{"compound": "MoYSe3", "space_group": "P-1, triclinic", "method": "r2SCAN+rVV10", "maximum local magnetic moment [μB]": 1.73, "magnetisation μ_0M [T]": 0.00, "abs(P(E_F)) [%]": 0.00, "energy change from FM to the most stable non-FM ordering [meV per magnetic atom]": -29}
{"compound": "PtCu7O6", "space_group": "C2/m, monoclinic", "method": "r2SCAN+U", "maximum local magnetic moment [μB]": 0.65, "magnetisation μ_0M [T]": 0.00, "energy change from FM to the most stable non-FM ordering [meV per magnetic atom]": -17}
{"compound": "HfRu5Cu2", "space_group": "I4/mmm", "method": "DFT (r2SCAN)", "maximum local magnetic moment [μB]": 1.10, "magnetisation μ_0M [T]": 0.46, "abs(P(E_F)) [%]": 2, "energy change from FM to the most stable non-FM ordering [meV per magnetic atom]": 38}
{"compound": "CrTaC", "space_group": "R-3m, rhombohedral", "method": "DFT (r2SCAN)", "maximum local magnetic moment [μB]": 2.10, "magnetisation μ_0M [T]": 0.00, "abs(P(E_F)) [%]": 0.00, "energy change from FM to the most stable non-FM ordering [meV per magnetic atom]": -185}
{"compound": "SnNb3Ti4", "space_group": "Im-3m, cubic", "method": "DFT (r2SCAN)", "maximum local magnetic moment [μB]": 0.84, "magnetisation μ_0M [T]": 0.00, "abs(P(E_F)) [%]": 0.00, "energy change from FM to the most stable non-FM ordering [meV per magnetic atom]": -30}
{"compound": "IrCa3O5", "space_group": "P-1, triclinic", "method": "DFT (r2SCAN)", "remark": "the magnetic order is undecided", "maximum local magnetic moment [μB]": 0.51, "magnetisation μ_0M [T]": 0.10, "energy change from FM to the most stable non-FM ordering [meV per magnetic atom]": 2}
{"compound": "VRhS4", "space_group": "P21/c, monoclinic", "method": "r2SCAN+rVV10", "maximum local magnetic moment [μB]": 1.42, "magnetisation μ_0M [T]": 0.00, "abs(P(E_F)) [%]": 0.00, "energy change from FM to the most stable non-FM ordering [meV per magnetic atom]": -27}
{"compound": "Cu2TiO6Se", "space_group": "P-1, triclinic", "method": "r2SCAN+rVV10", "remark": "the magnetic order is undecided", "maximum local magnetic moment [μB]": 0.67, "magnetisation μ_0M [T]": 0.00, "energy change from FM to the most stable non-FM ordering [meV per magnetic atom]": -6}